Compound & Space group & System & Method & Remark & Formation energy per atom [eV per atom] & measured \\
\hline
orthorhombic AuRbCsP & Ama2 & - & GGA-PBEsol & - & -0.45 & - \\
LiAg3Pb4Te4F4 & I-42m & - & vdW-DF-cx & doubtful: it includes the strain energy of another functional's geometry & -1.13 & - \\
Hf2Mo3Si4 & P21/c & - & rev-vdW-DF2 & doubtful: it includes the strain energy of another functional's geometry & -0.64 & - \\
monoclinic ZnAgCuSiSe$_{2}$Te$_{2}$ & C2 & - & LDA & doubtful: it includes the strain energy of another functional's geometry & -0.18 & - \\
tetragonal MoTaO$_{4}$ & I4$_{1}$md & - & GGA-PBEsol & - & -2.35 & - \\
orthorhombic WV$_{3}$ & Cmcm & - & PET-OMAD-S (machine-learned potential) & - & -0.05 & - \\
hexagonal AlAgY & P-62m & - & r²SCAN & - & -0.46 & - \\
monoclinic Na$_{4}$K$_{2}$Cs$_{2}$TeSe$_{3}$ & Pm & - & r²SCAN & - & -1.27 & - \\
monoclinic Hf$_{4}$S$_{5}$SeTe$_{2}$ & Pm & isolated sheet, 1-layer & rev-vdW-DF2 & - & -1.37 & - \\
Sc3AsTe & P21/m & - & TM & doubtful: it includes the strain energy of another functional's geometry & -1.09 & - \\
La5NS4 & I4/mmm & - & r²SCAN & - & -2.22 & - \\
B27 titanium monosilicide & - & - & GGA-PBEsol & - & -0.86 & formation enthalpy -39.2 kcal/mol (orthorhombic) \\
orthorhombic InBi$_{2}$SbTe$_{6}$ & Imm2 & - & MACE-MPA-0 (machine-learned potential) & - & -0.12 & - \\
orthorhombic Mg$_{2}$Cu$_{4}$SiGeSe$_{8}$ & Amm2 & - & SCAN & doubtful: it includes the strain energy of another functional's geometry & -0.58 & - \\
orthorhombic NiCoSi & Pnma & - & optB86b-vdW & doubtful: it includes the strain energy of another functional's geometry & -0.49 & - \\
Lu2ScCuO6 & P-1 & - & r²SCAN & - & -3.08 & - \\